* V3S2 (R32): LAK electronic DOS in a window of about ±0.2 eV centered on the Fermi energy 1.044 states/eV per atom
* Heusler LuCu2In (#225): DFT-LDA electronic DOS in a window of about ±0.2 eV centered on the Fermi energy 0.318 states/eV per atom, average Fermi velocity 7.254 10⁵ m/s
* Ca (#229): r²SCAN electronic DOS in a window of about ±0.2 eV centered on the Fermi energy 1.447 states/eV per atom, average Fermi velocity 4.281 10⁵ m/s, unscreened plasma energy averaged over polarisation directions 4.848 eV, directionally averaged resistivity–mean free path product 10.98 10⁻¹⁶ Ω m², energy relative to the face-centred cubic (fcc) structure 16.30 meV/atom
* NiAs-type SnCu (P63/mmc), +2% uniaxial strain along [0001]: PW91 electronic DOS in a window of about ±0.2 eV centered on the Fermi energy 0.345 states/eV per atom, average Fermi velocity 11.55 10⁵ m/s, strain energy Es 2.661 meV/atom, σ (uniaxial, tension positive) 2.127 GPa
* YRu2Ge2 (#139): LDA (VWN) electronic DOS in a window of about ±0.2 eV centered on the Fermi energy 0.558 states/eV per atom
* WTi3 (#123): PW91 electronic DOS in a window of about ±0.2 eV centered on the Fermi energy 1.816 states/eV per atom, average Fermi velocity 2.927 10⁵ m/s
* hcp Y (P63/mmc): AM05 electronic DOS in a window of about ±0.2 eV centered on the Fermi energy 1.954 states/eV per atom
* Ni3C (#182): GGA-PBEsol electronic DOS in a window of about ±0.2 eV centered on the Fermi energy 0.642 states/eV per atom
* TaMo3 (#123), on the lattice of WMo3: GGA-PBE (remark: doubtful) electronic DOS in a window of about ±0.2 eV centered on the Fermi energy 0.515 states/eV per atom, average Fermi velocity 6.789 10⁵ m/s
* Ti2AlC MAX phase: DFT-LDA electronic DOS in a window of about ±0.2 eV centered on the Fermi energy 0.333 states/eV per atom
* HfNbC2 (#123): GGA-PBE electronic DOS in a window of about ±0.2 eV centered on the Fermi energy 0.300 states/eV per atom, average Fermi velocity 7.072 10⁵ m/s
* D022 VAl3, +3% biaxial strain in the (001) plane: PW91 (remark: doubtful) electronic DOS in a window of about ±0.2 eV centered on the Fermi energy 0.231 states/eV per atom